DFT results

Al₂SeS, isolated sheet | HSE06 | calculated band gap: 2.83 eV
trigonal Cr₂SeTe [P3̄m1] | PET-OMat-S (machine-learned potential) (remark: without LO-TO splitting) | highest zone-center phonon: 221 cm-1